Calculated properties

formula & case & theory & remark & result \\
\hline
α-cristobalite SiO₂(101) surface with 4.9 single silanol groups/nm² & reaction O-Ge(OMe)3* + H2O → O-Ge(OH)(OMe)2* + MeOH (co-reactant's ligand exchange; following O-H* + Ge(OMe)4 → O-Ge(OMe)3* + MeOH; the grafted Ge is bonded to one O of the surface), 1.63 nm² cell & HSE06-D3(BJ)//r²SCAN+rVV10 with a ωB97M-V cluster correction & r2SCAN+rVV10 missed its lab check on barriers; a higher saddle may lie on the way & activation barrier (largest rise from a minimum to a saddle) 0.96 eV; transition-state energy (relative to the separated reactants) 0.21 eV; reverse barrier (largest rise from a minimum to a saddle) 0.81 eV; overall barrier (largest rise from any state to a later one, desorption included) 0.96 eV \\
β-Si₃N₄(0001) with respective NH₂ and NH surface densities of 6.0 and 6.0 nm⁻² & reaction N-W(NtBu)2(NMe2)* + N2H4 → N-W(NtBu)2(NHNH2)* + HNMe2 (co-reactant's ligand exchange; following N-H* + W(NtBu)2(NMe2)2 → N-W(NtBu)2(NMe2)* + HNMe2; the grafted W is bonded to one NH of the surface), 1.50 nm² cell & r²SCAN+rVV10 & this method missed its lab check on barriers & activation barrier (from the adsorbed state) 0.98 eV; transition-state energy (relative to the separated reactants) 0.47 eV; reverse barrier (from the adsorbed products) 0.87 eV \\
otherwise clean InAs(001)-β2(2×4) & reaction Cl* + H* → HCl(g) (recombinative desorption) at a threefold atom at the trench's edge and the dimer atom that it bears (In-Cl and As-H), 2.96 nm² cell & r²SCAN+rVV10 & this method missed its lab check on barriers & activation barrier 1.08 eV; reverse barrier (from the adsorbed products) 0.11 eV; overall barrier (largest rise from any state to a later one, desorption included) 1.29 eV \\
hydroxylated monoclinic HfO₂(1̄11), with 2.3 terminal OH and 2.3 bridging OH per nm² & reaction O-H* + O-SiCl3* → (O)2SiCl2* + HCl (later ligand exchange; following O-H* + SiCl4 → O-SiCl3* + HCl; the grafted Si is bonded to two O of the surface), 1.31 nm² cell & r²SCAN+rVV10 & this method missed its lab check on barriers; other bonds change too; the forward barrier counts from a state in which a bond has already changed; the saddle may be that of another motion & activation barrier (from an intermediate) 1.29 eV; reverse barrier (from an intermediate) 0.52 eV \\
Si(111), with one Br on each top Si atom & etch step F(g) → F (on the site's own Si), with none of the surface's bonds parted (the first reaction of F• near the Si-Si back bond of (*Si)3SiBr), 1.15 nm² cell & HSE06-D3(BJ)//r²SCAN+rVV10 & this method missed its lab check on barriers; a barrierless path may exist; another bond may react more easily; its electronic state is in doubt; semilocal DFT tends to lower or remove radicals' barriers; the etchant has already bound at the start; the saddle may be that of another motion & activation barrier (from the start of the path) 0.24 eV; transition-state energy (relative to the separated reactants) -1.75 eV \\
hydroxylated α-Al2O3(0001), with 5.1 terminal OH and 5.1 bridging OH per nm² & etch step *Al + *OH + HCl(g) + H2O(g) → *Al-Cl + H2O(g) + H2O(g) (HCl turning OH into H2O, with H2O as the proton's relay), 1.37 nm² cell & RPBE//r²SCAN+rVV10 & not checked against measurements; a higher saddle may lie on the way; the saddle covers only a later part of the step & activation barrier (from the start of the path) 0.19 eV; transition-state energy (relative to the separated reactants) -0.55 eV; overall barrier (largest rise from any state to a later one, desorption included) 0.66 eV \\
otherwise H-covered Ge(001)-2×1 & reaction Si(SiH3)4(g) → Si(SiH3)3* + SiH3* (dissociative adsorption) at the two atoms of one dimer (bare Ge and bare Ge), 2.56 nm² cell & HSE06-D3(BJ)//r²SCAN+rVV10 & r2SCAN+rVV10 missed its lab check on barriers; a lower path may exist & activation barrier (from the adsorbed state) 0.80 eV; transition-state energy (relative to the separated reactants) -0.06 eV; reverse barrier 2.60 eV; overall barrier (largest rise from any state to a later one) 0.80 eV \\
bare Si0.5Ge0.5(100), with buckled dimers (p(2×2)) & etch step SF4(g) → F (on 1 Si) + SF3 (on 1 Ge) (SF4 breaking its S-F bond), 1.22 nm² cell & r²SCAN+rVV10 & not checked against measurements; no saddle was found; one random arrangement of the alloy; the barrier from the intact adsorbed state is unknown & activation barrier (from the start of the path) 0.00 eV \\
amorphous CaMgSi2O6 & reaction Si-O + HF → Si-F + H-O of one molecule with one Si-O bond, at one 1.62 Å bond picked for a low transition state, with the attacked Si bonded to 4 O, and the leaving O to 1 Si and 2 Mg at angles of 110° and 120° to the bond & r²SCAN+rVV10 & barely checked against measurements; a learned potential made the glass; other bonds change too; probably about 0.2 eV too low, to judge by coupled cluster on molecules; the search is unsure in glasses with a metal; the highest of 2 saddles; includes the molecule's move from another atom, where it may react more easily; the attacked bond doesn't fully break & activation barrier (from the molecule's lowest state beside the bond) 0.10 eV \\
4H-SiC(0001) surface with each topmost Si atom terminated by one H atom & etch step (*C)Si(OH)3 + H2O(g) → *CH + Si(OH)4(g) (H2O breaking the last Si-C back bond; once the site has reacted with 2 H2O), 0.98 nm² cell & HSE06-D3(BJ)//r²SCAN+rVV10 with a ωB97M-V cluster correction & r2SCAN+rVV10 missed its lab check on barriers; on the hexagonally stacked one of this polytype's two terraces & activation barrier (from the adsorbed state) 1.63 eV; transition-state energy (relative to the separated reactants) 1.10 eV \\
hydroxylated wz-ZnO ((101̄0)) with surface densities of 3.0 terminal OH, 3.0 bridging OH and 3.0 H₂O per nm² & reaction O-H* + BCl3 → O-BCl2* + HCl (first ligand exchange), 1.34 nm² cell & rev-vdW-DF2//r²SCAN+rVV10 & r2SCAN+rVV10 missed its lab check on barriers; other bonds change too; the products lie above the transition state; the saddle covers only part of the step & activation barrier (from the adsorbed state) 0.47 eV; transition-state energy (relative to the separated reactants) -1.15 eV \\
fluorinated anatase TiO₂(101) at 10.3 F/nm² & ligand transfer F* + AlCl(CH3)2 → CH3* + AlFCl(CH3), which hands CH3 to a top Ti atom (originally bonded to 4 O and 2 F), 1.16 nm² cell & RPBE//r²SCAN+rVV10 & r2SCAN+rVV10 missed its lab check on barriers; a higher saddle may lie on the way; its electronic state is in doubt; the path was followed in a higher electronic state & activation barrier (from the adsorbed state) 1.04 eV \\
hydroxylated bixbyite In2O3(111), with 3.4 bridging OH per nm² & reaction O-H* + ZrCp(NMe2)3 → O-Zr(C5H5)(NMe2)2* + HNMe2 (first ligand exchange), 1.78 nm² cell & RPBE//r²SCAN+rVV10 & r2SCAN+rVV10 missed its lab check on barriers; a barrierless path may exist & activation barrier (from the adsorbed state) -0.01 eV; transition-state energy (relative to the separated reactants) 1.32 eV; reverse barrier (from the adsorbed products) 0.29 eV \\
amorphous HfF₄ (a-HfF₄) & ligand transfer F* + Si(CH3)3(NMe2) → NMe2* + SiF(CH3)3, which hands NMe2 to a top Hf atom (originally bonded to 6 F), 1.39 nm² cell & rev-vdW-DF2//r²SCAN+rVV10 & r2SCAN+rVV10 missed its lab check on barriers; one site of one small amorphous model & activation barrier (from the adsorbed state) 1.33 eV; transition-state energy (relative to the separated reactants) -0.04 eV; reverse barrier (from the adsorbed products) 0.74 eV; overall barrier (largest rise from any state to a later one, desorption included) 1.33 eV \\
W(110), with half a layer of O in threefold hollows (2×1) & reaction MeOH → OMe* + H* (dissociative adsorption), 1.13 nm² cell & r²SCAN+rVV10 & this method missed its lab check on barriers & activation barrier (from the adsorbed state) 0.40 eV; transition-state energy (relative to the separated reactants) -0.54 eV; reverse barrier 0.18 eV \\
hydroxylated beta-Ga₂O₃ (010) surface with 5.8 terminal and 5.8 bridging OH groups per square nanometre & reaction O-SnMe3* + H2O → O-SnMe2(OH)* + CH4 (co-reactant's ligand exchange; following O-H* + SnMe4 → O-SnMe3* + CH4; the grafted Sn is bonded to one O of the surface), 1.37 nm² cell & rev-vdW-DF2//r²SCAN+rVV10 & r2SCAN+rVV10 missed its lab check on barriers & activation barrier (from the adsorbed state) 1.36 eV; transition-state energy (relative to the separated reactants) 0.53 eV; reverse barrier (from the adsorbed products) 1.59 eV \\
H-terminated InN(0001) & reaction Ga(C2H5)3(g) + H* → Ga(C2H5)2* + C2H6(g) (exchange with a surface group; the molecule's C atom bonds to the surface group's H atom, and the rest of the molecule stays on the surface) at a surface In atom, H on three top atoms in four, 1.30 nm² cell & rev-vdW-DF2//r²SCAN+rVV10 & not checked against measurements & activation barrier (from the adsorbed state) 1.05 eV; transition-state energy (relative to the separated reactants) -0.02 eV; reverse barrier (from the adsorbed products) 1.88 eV; overall barrier (largest rise from any state to a later one, desorption included) 1.05 eV \\